DFT results

[r2SCAN ΔSCF on HSE06 geometries] amorphous InGaZnO4 capped with amorphous HfO2, O atom (bonded to 1 Zn at 1.96 Å and 2 Hf at 1.98 to 2.36 Å; 2.1 Å into the amorphous HfO2 from the interface) in a stack (remark: atoms' shifts narrowly missed their lab check; one small model of the interface; the band offset between the layers probably has the wrong sign): core-level O 1s binding-energy shift (relative to the mean line inside the amorphous InGaZnO4) = -1.01 eV
[HSE06 ΔSCF] o-HfO2(100) on a-SiO2, O atom (bonded to 2 Si at 1.61 to 1.62 Å with an angle of 142°; 5.9 Å into the amorphous SiO2 from the interface) in a stack (remark: atoms' shifts narrowly missed their lab check; one small model of the interface; includes this model's interface dipole): core-level O 1s binding-energy shift (relative to the mean line inside the orthorhombic HfO2) = 1.95 eV